Calculated properties

| Formula | Symmetry | Functional | Total magnetic moment per atom [Bohr magnetons per atom] |
|---|---|---|---|
| enargite-type Cu3PSe4 | - | r²SCAN | 0.00 |
| Fe3TiO6 (iron titanium oxide) | P1 | r2SCAN+U | 0.40 |
| intermetallic GdMg8 | P-3m1 | GGA-PBE | 0.00 |
| CsMoF4 (cesium molybdenum fluoride) | P-62m | r²SCAN | 0.00 |
| Mg2SnF6 (magnesium tin fluoride) | P-31m | HSE | 0.00 |
| AcAlF6 (actinium aluminum fluoride) | P4_2/mcm | r2SCAN+rVV10 | 0.00 |
| Sr2MnFeO5 (strontium manganese iron oxide) | Ima2 | r2SCAN+U | 0.00 |
| Mg3ZnO4 (magnesium zinc oxide) | Pm-3m | r²SCAN | 0.00 |
| NiFeF6 (nickel iron fluoride) | P4/m | r2SCAN+U | 0.00 |
| NaAlF4 | Cmcm | GGA-PBE | 0.00 |
| ZrFe4P2H | Pmn2_1 | r²SCAN | 1.12 |
| LiNiFeV2O8 | P1 | r2SCAN+U | 0.00 |
| Na2MgBeF6 (sodium magnesium beryllium fluoride) | Fm-3m | GGA-PBE | 0.00 |
| La2Cr2O3S2 | I4/mmm | r²SCAN | 0.00 |
| ScAu | Pm-3m | GGA-PBE | 0.00 |
| antiperovskite Ba3SnO | Pm-3m | r2SCAN+rVV10 | 0.00 |